FeP2O7 (P21/m); r2SCAN+U; net magnetization 0.60 μB per atom
Ca2MnPtO6 (C2/m); r2SCAN+U; net magnetization 0.00 μB per atom
ZnCoF5 (P-1); r2SCAN+U; net magnetization 0.00 μB per atom
Hg2PdNpO6 (C2/m); DFT-r2SCAN; net magnetization 0.00 μB per atom
C10H13CuN3O6 (P-1); r2SCAN+rVV10; net magnetization 0.00 μB per atom
FeRh4PdGa2 (P4/mmm); DFT-r2SCAN; net magnetization 0.75 μB per atom
HfTi6Sn4 (R-3m); DFT-r2SCAN; net magnetization 0.00 μB per atom
NaNpSnBr6 (P-31c); r2SCAN+U; net magnetization 0.44 μB per atom
Rh2NiSn (I4/mmm); DFT-r2SCAN; net magnetization 0.38 μB per atom [experiment: Rh2NiSn (L2_1 Heusler, Fm-3m): saturation moment per atom 0.15 μB (4.2 K, in 66 kOe field)]
Ba5Pd2Bi (I4/mcm); DFT-r2SCAN; net magnetization 0.04 μB per atom
BiGaCr2S6 (P21/m); DFT-r2SCAN; net magnetization 0.00 μB per atom
RbCu4F8 (C2/m); DFT-r2SCAN; net magnetization 0.23 μB per atom